Simulation summary

| formula | space group | case | theory | remark | result |
|---|---|---|---|---|---|
| OH-terminated α-cristobalite SiO2(101) with 4.9 single Si-OH groups per nm² | - | band of the O-H stretch of weakly hydrogen-bonded OH bonded to Si (the highest in wavenumber of 3 such; 2 modes per cell) at the reacting site after the step Hf-O-H* + ZrCl4 → Hf-O-ZrCl3* + HCl (earlier: HfCl4 binds at O-H and loses Cl as HCl, then H2O replaces the grafted group's Cl with OH, releasing HCl (three times)), 1.6 nm² supercell | PBEsol | the product may have lower forms | average length of the bonds undergoing the stretching vibration 0.978 Å |
| (001) face of bare monoclinic ZrO2 | - | ordered monolayer of the sulfonic acid C12H26O3S (R-SO3H → RSO3* + H*, R = dodecyl, H* on a surface anion), packing density 3.73 molecules/nm², 1 per supercell | r2SCAN+rVV10 on rev-vdW-DF2 geometries | not checked against measurements; the surface may rebuild to a lower form | ΔE_rxn per molecule (vs uncoated surface + gas, negative if favourable) -3.99 eV |
| AlN(0001) with 0.75 F per top-layer Al atom | - | surface Al atom (bonded to 3 N, and to C of the adsorbate; 1.6 Å below the adsorbate-free surface's top heavy atom) beside reacted GaMe3 (split into C2H6Ga (on Al and F) and CH3 (on Al)), at a coverage of 1.00/nm² | r2SCAN ΔSCF on r2SCAN+rVV10 geometries | its lab check passed, but had no case like this; the slab has an unscreened polarization field; other products may be lower | core-hole screening contribution to the Al 2p3/2 BE shift relative to the substrate signal 0.14 eV |
| ordered Hf0.5Zr0.5O2 | P-1 | Re_{Zr} center, ordered alloy | HSE06 | spin-orbit coupling matters here, and is left out; less sure for a partly filled d or f shell; the host's gap may be too narrow | (+3/+2) triple donor level above the valence band 1.32 eV; (+3/+2) triple donor level below the conduction band 4.13 eV; (+2/+1) double donor level above the valence band 1.92 eV; (+2/+1) double donor level below the conduction band 3.53 eV; (+1/0) donor level above the valence band 2.97 eV; (+1/0) donor level below the conduction band 2.47 eV |
| Zn(OH)(H2O)2–TeH + H3O⁺(aq) (Zn–Te acid hydrolysis, ZnTe cluster model) | - | hydrolysis reaction, 3 additional explicit waters, etchant concentration 1 mol/L | ωB97M-V/SMD//B3LYP-D4 | this method missed its lab check; the metal has fewer neighbors than in many solids, so may react far more easily than its film; the metal may hold too few waters; ωB97M-V's barriers on metals are below measured ones | gas-phase electronic term ΔE‡_gas of the Gibbs energy of activation at 25 °C 92.4 kJ mol⁻¹; continuum solvation term of the activation Gibbs energy ΔG‡ at 25 °C -46.2 kJ mol⁻¹; zero-point correction to the Gibbs free energy barrier at 25 °C -4.3 kJ mol⁻¹; thermal enthalpy contribution to the Gibbs free energy of activation at 25 °C 1.4 kJ mol⁻¹; entropy term (-TΔS) of the free energy barrier at 25 °C -2.9 kJ mol⁻¹ |
| OH-covered Ir(100) | - | 1.19 nm² surface supercell | rev-vdW-DF2 | lies above a mixture of thinner and denser layers in rev-vdW-DF2 | WF at 3.4 per nm² 5.22 eV; adsorbate Bader charge, averaged over the adlayer, at 3.4 adsorbates/nm² -0.41 e; WF at 8.4 per nm² 4.54 eV; adsorbate Bader charge, averaged over the adlayer, at 8.4 adsorbates/nm² -0.42 e; WF at 10.1 per nm² 4.42 eV; adsorbate Bader charge, averaged over the adlayer, at 10.1 adsorbates/nm² -0.42 e |
| amorphous mixed oxide of indium, gallium and zinc in the atomic proportions 2:1:2 | - | In atom (bonded to 6 O; 3.73 Å from the defect) at an O vacancy holding one H (charge -1; as H on metal; the missing O was bonded to 1 Ga and 3 Zn; nearest metals Zn at 1.7 Å, Ga at 2.1 Å, Zn at 2.5 Å, Zn at 2.8 Å and In at 2.8 Å) | r2SCAN | not checked against measurements; a learned potential made the glass; it may ionize in a larger cell; metals trap two of the electrons, and in HSE06 such forms are almost never as stable as charge +1; without the cell's charged background, about 0.2 eV higher per unit of positive charge; with the core hole its sign may differ | In 1s binding energy shift in the initial-state approximation, relative to the In mean in the pristine film -0.28 eV; In 1s binding energy shift in the initial-state approximation, relative to the same atom without the defect 0.09 eV |
| hydroxylated wz-ZnO(0001) with 5.6 bridging OH per nm² | - | etch step *Zn + *OH + HI(g) → *Zn-I + H2O(g) (HI turning OH into H2O), 1.08 nm² supercell | r2SCAN+rVV10 | not checked against measurements; a better way to the gas may need less; no saddle was found; the polar slab has an unscreened field | overall energy barrier (largest increase from any state to a subsequent one, including desorption) 1.16 eV |